Calculations on ThTe2Br2 [C2/m] with r2SCAN+rVV10 (remark: or more) yield a maximum eigenvalue of the hole effective-mass tensor of 50 m0.
Calculations on LiCaSi2 [Pnma] with r2SCAN+rVV10 yield a D_calc of 2.15 g/cc, an energy above the convex hull of competing phases of -14 meV/atom, an energy of cohesion of 3.83 eV per atom and an electronic DOS g(E_F) of 0.34 per eV per atom.
Calculations on lithium yttrium bromide [C2/m] with HSE06 yield a calculated energy gap of 5.24 eV.
With anisotropic Eliashberg theory in PBEsol, we obtain for SrCoSn3 [I4mm] a critical temperature within the anisotropic Migdal–Eliashberg formalism of 0.0 K.